Relaxed structures from a DFT study of Nb on Mg's site in MgZn7Se8 (F-43m)

They can include metastable forms and reference structures, such as a clean host or a free molecule. Learned potentials proposed many of the starting structures, and made any amorphous part.

A periodic cell (Mg3NbSe32Zn28, charge -1), relaxed in DD-RSH-CAM with forces of up to 0.16 eV/Å left:
64
Lattice="0 11.4043 0 -11.4043 0 0 0 0 11.4043" pbc="T T T"
Zn -5.694 0.005 0.002
Zn -8.543 2.859 0.013
Zn -11.395 5.709 0.003
Mg -5.698 5.703 0.013
Zn -2.859 8.543 0.009
Nb -0.008 11.392 0.028
Se -4.27 1.442 1.424
Se -1.415 4.286 1.432
Se -9.959 7.135 1.423
Se -7.113 9.985 1.432
Se -9.933 1.466 1.453
Se -7.14 4.263 1.46
Se -4.258 7.143 1.464
Se -1.483 9.918 1.488
Zn -8.536 0.041 2.845
Zn -11.36 2.863 2.846
Zn -5.695 2.85 2.853
Zn -8.553 5.709 2.853
Zn -2.838 5.7 2.852
Zn -0.004 8.544 2.858
Zn -5.7 8.561 2.854
Zn -2.858 11.399 2.857
Se -1.414 1.437 4.268
Se -7.128 1.461 4.276
Se -9.941 4.275 4.275
Se -4.267 4.28 4.277
Se -7.121 7.133 4.279
Se -1.447 7.142 4.271
Se -9.964 9.987 4.267
Se -4.258 9.954 4.27
Zn -11.398 0.002 5.7
Mg -5.695 0.003 5.716
Zn -2.84 2.845 5.695
Zn -8.548 2.855 5.716
Mg -11.397 5.705 5.718
Zn -5.694 5.705 5.703
Zn -8.556 8.56 5.694
Zn -2.833 8.568 5.713
Se -9.969 1.431 7.126
Se -4.253 1.46 7.146
Se -7.117 4.283 7.129
Se -1.454 4.259 7.148
Se -9.941 7.148 7.145
Se -4.265 7.136 7.126
Se -7.142 9.948 7.147
Se -1.415 9.984 7.134
Zn -2.833 0.037 8.56
Zn -5.695 2.855 8.557
Zn -0.012 2.854 8.558
Zn -8.547 5.704 8.556
Zn -2.842 5.71 8.558
Zn -11.361 8.569 8.562
Zn -5.692 8.557 8.557
Zn -8.546 11.391 8.556
Se -7.113 1.437 9.975
Se -1.44 1.465 9.958
Se -9.966 4.288 9.975
Se -4.261 4.273 9.953
Se -7.128 7.139 9.952
Se -1.417 7.135 9.971
Se -9.933 9.962 9.959
Se -4.268 9.982 9.971
Zn -2.836 2.867 11.376
Zn -8.532 8.566 11.375

A periodic cell (Mg3NbSe32Zn28, charge -1, net moment 4 μB), relaxed in DD-RSH-CAM with forces of up to 0.14 eV/Å left:
64
Lattice="0 11.4043 0 -11.4043 0 0 0 0 11.4043" pbc="T T T"
Zn -5.7 0.002 0
Zn -11.399 5.701 0
Nb -0.159 11.241 0.179
Se -9.928 1.473 1.376
Se -4.284 1.452 1.418
Se -1.421 4.293 1.432
Se -9.949 7.117 1.418
Se -7.107 9.98 1.432
Se -7.136 4.265 1.458
Se -4.274 7.127 1.467
Se -1.637 9.764 1.623
Zn -8.58 0.023 2.793
Zn -2.866 0.048 2.848
Zn -11.377 2.821 2.793
Zn -11.353 8.536 2.847
Zn -5.705 2.859 2.861
Zn -8.542 5.696 2.86
Zn -2.828 5.722 2.872
Zn -5.679 8.572 2.871
Se -7.157 1.452 4.244
Se -9.949 4.244 4.244
Se -1.403 1.44 4.268
Se -4.266 4.285 4.277
Se -7.116 7.135 4.277
Se -1.427 7.147 4.288
Se -9.961 9.998 4.268
Se -4.254 9.974 4.288
Zn -11.399 0.002 5.708
Mg -5.702 0.024 5.705
Zn -8.548 2.853 5.699
Zn -2.826 2.865 5.696
Mg -11.377 5.699 5.705
Zn -5.689 5.712 5.707
Zn -8.536 8.574 5.696
Zn -2.83 8.57 5.714
Se -9.966 1.435 7.129
Se -4.234 1.468 7.142
Se -7.117 4.284 7.122
Se -1.441 4.271 7.141
Se -4.261 7.14 7.129
Se -9.933 7.167 7.142
Se -7.13 9.96 7.141
Se -1.409 9.992 7.149
Zn -5.675 2.87 8.549
Zn -8.531 5.726 8.549
Zn -2.834 5.709 8.549
Zn -5.692 8.566 8.549
Zn -8.54 0.003 8.555
Zn -2.811 0.057 8.578
Zn -11.398 2.861 8.555
Zn -11.344 8.59 8.578
Se -7.1 1.442 9.961
Se -1.411 1.491 9.967
Se -9.959 4.301 9.961
Se -4.24 4.273 9.953
Se -1.401 7.138 9.964
Se -7.128 7.161 9.954
Se -9.91 9.99 9.967
Se -4.263 9.999 9.964
Zn -2.82 2.843 11.401
Zn -8.526 2.875 11.385
Mg -5.702 5.699 11.402
Zn -2.897 8.504 11.374
Zn -8.558 8.581 11.402

A periodic cell (Mg3NbSe32Zn28, charge -1, net moment 2 μB), relaxed in DD-RSH-CAM:
64
Lattice="0 11.4043 0 -11.4043 0 0 0 0 11.4043" pbc="T T T"
Nb -0.237 11.169 0.216
Se -9.979 1.426 1.361
Se -4.276 1.44 1.395
Se -7.169 4.237 1.441
Se -1.426 4.273 1.411
Se -9.965 7.13 1.395
Se -4.293 7.113 1.431
Se -7.133 9.98 1.411
Se -1.684 9.721 1.676
Zn -8.572 0.023 2.806
Zn -11.383 2.833 2.806
Zn -5.699 2.858 2.829
Zn -8.548 5.706 2.829
Zn -2.852 5.698 2.837
Zn -5.707 8.553 2.837
Zn -2.91 0.06 2.897
Zn -11.346 8.495 2.897
Se -7.153 1.449 4.228
Se -9.957 4.252 4.228
Se -1.41 1.441 4.263
Se -4.278 4.275 4.263
Se -7.13 7.127 4.263
Se -1.446 7.111 4.279
Se -9.965 9.995 4.263
Se -4.294 9.959 4.279
Mg -5.734 0.005 5.719
Zn -0.002 -0.001 5.695
Zn -8.554 2.852 5.679
Zn -2.844 2.859 5.685
Mg -11.401 5.672 5.719
Zn -5.705 5.7 5.691
Zn -8.546 8.562 5.685
Zn -2.851 8.554 5.692
Se -9.972 1.433 7.102
Se -4.244 1.449 7.138
Se -7.13 4.276 7.115
Se -4.278 7.128 7.116
Se -9.956 7.162 7.138
Se -1.425 9.98 7.118
Se -1.457 4.239 7.154
Se -7.167 9.949 7.154
Zn -8.553 0.022 8.539
Zn -11.384 2.852 8.539
Zn -5.695 2.852 8.54
Zn -8.554 5.71 8.54
Zn -2.844 5.707 8.534
Zn -5.698 8.562 8.534
Zn -2.822 0.023 8.557
Zn -11.382 8.584 8.557
Se -4.244 4.253 9.942
Se -7.153 7.162 9.942
Se -7.116 1.433 9.959
Se -1.376 1.43 9.96
Se -9.973 4.289 9.959
Se -1.41 7.13 9.952
Se -9.975 10.029 9.96
Se -4.275 9.995 9.952
Zn -2.906 8.499 11.335
Zn -8.556 2.849 11.37
Zn -2.821 2.834 11.366
Mg -5.734 5.672 11.388
Zn -0.002 5.697 11.393
Zn -8.571 8.585 11.367
Zn -5.709 11.403 11.393

A periodic cell (Mg3NbSe32Zn28, charge -1, net moment 4 μB), relaxed in DD-RSH-CAM:
64
Lattice="0 11.4043 0 -11.4043 0 0 0 0 11.4043" pbc="T T T"
Zn -8.635 2.768 0.026
Mg -5.681 5.72 0.022
Nb -0.385 11.006 0.023
Se -10.095 1.311 1.348
Se -4.172 7.234 1.325
Se -4.268 1.432 1.415
Se -7.178 4.233 1.407
Se -1.427 4.269 1.416
Se -9.976 7.144 1.409
Se -7.136 9.978 1.416
Se -1.621 9.795 1.912
Zn -8.611 0.019 2.789
Zn -11.386 2.795 2.788
Zn -5.712 2.867 2.816
Zn -8.544 5.7 2.815
Zn -2.878 5.75 2.777
Zn -5.655 8.528 2.777
Zn -2.946 0.094 3.009
Zn -11.32 8.467 3
Se -7.171 1.454 4.2
Se -9.955 4.24 4.198
Se -4.28 4.301 4.23
Se -7.106 7.125 4.229
Se -1.419 1.482 4.32
Se -1.464 7.07 4.305
Se -4.339 9.942 4.308
Se -9.927 9.986 4.317
Mg -5.764 0.023 5.711
Zn -8.55 2.861 5.659
Zn -2.874 2.898 5.705
Mg -11.388 5.643 5.712
Zn -5.703 5.704 5.68
Zn -8.511 8.53 5.704
Zn -2.858 8.547 5.687
Zn -0.008 11.397 5.705
Se -9.962 1.442 7.095
Se -4.274 1.467 7.125
Se -7.13 4.278 7.106
Se -9.942 7.131 7.124
Se -4.282 7.119 7.127
Se -1.436 9.971 7.106
Se -1.462 4.252 7.167
Se -7.147 9.94 7.162
Zn -8.542 0.02 8.53
Zn -2.845 0.015 8.544
Zn -11.387 2.852 8.538
Zn -11.393 8.565 8.547
Zn -5.711 2.856 8.551
Zn -8.555 5.695 8.551
Zn -2.86 5.699 8.567
Zn -5.702 8.542 8.567
Se -1.416 1.448 9.9
Se -1.392 7.103 9.943
Se -9.943 9.985 9.889
Se -4.301 10.011 9.944
Se -7.135 1.439 9.976
Se -4.261 4.243 9.961
Se -9.968 4.267 9.977
Se -7.157 7.137 9.958
Zn -2.587 8.815 11.276
Zn -2.809 2.826 11.363
Zn -0.002 5.689 11.398
Zn -8.572 8.594 11.357
Zn -5.714 11.402 11.399

A periodic cell (Mg3NbSe32Zn28, charge -1, net moment 4 μB), relaxed in HSE06 with forces of up to 0.26 eV/Å left:
64
Lattice="0 11.4043 0 -11.4043 0 0 0 0 11.4043" pbc="T T T"
Zn -8.637 2.767 0.028
Mg -5.685 5.718 0.025
Nb -0.393 11.001 0.026
Se -10.096 1.308 1.343
Se -4.165 7.241 1.335
Se -4.267 1.431 1.413
Se -7.185 4.223 1.418
Se -1.424 4.269 1.412
Se -9.976 7.141 1.411
Se -7.137 9.982 1.411
Se -1.607 9.807 1.896
Zn -8.613 0.022 2.787
Zn -11.383 2.793 2.786
Zn -5.71 2.864 2.819
Zn -8.544 5.699 2.818
Zn -2.879 5.746 2.781
Zn -5.659 8.528 2.78
Zn -2.938 0.092 2.999
Zn -11.319 8.473 2.993
Se -7.176 1.459 4.197
Se -9.949 4.232 4.196
Se -4.281 4.297 4.235
Se -7.109 7.126 4.234
Se -1.417 1.475 4.314
Se -1.468 7.082 4.296
Se -4.327 9.938 4.299
Se -9.932 9.988 4.314
Mg -5.763 0.021 5.713
Zn -8.552 2.857 5.664
Zn -2.869 2.893 5.702
Mg -11.388 5.644 5.714
Zn -5.703 5.704 5.681
Zn -8.515 8.535 5.702
Zn -2.858 8.547 5.692
Zn -0.006 11.399 5.706
Se -9.965 1.44 7.103
Se -4.27 1.475 7.13
Se -7.128 4.278 7.105
Se -9.932 7.137 7.13
Se -4.284 7.119 7.129
Se -1.432 9.974 7.107
Se -1.468 4.246 7.171
Se -7.156 9.934 7.168
Zn -8.55 0.014 8.536
Zn -2.842 0.02 8.541
Zn -11.393 2.847 8.542
Zn -11.387 8.567 8.543
Zn -5.715 2.853 8.553
Zn -8.555 5.691 8.552
Zn -2.859 5.699 8.566
Zn -5.703 8.545 8.566
Se -1.412 1.436 9.908
Se -1.388 7.107 9.939
Se -9.959 9.993 9.902
Se -4.297 10.017 9.94
Se -7.141 1.434 9.976
Se -4.256 4.238 9.954
Se -9.971 4.263 9.975
Se -7.165 7.147 9.952
Zn -2.575 8.829 11.267
Zn -5.714 -0.001 11.396
Zn -2.807 2.823 11.362
Zn -0.001 5.689 11.395
Zn -8.578 8.597 11.36
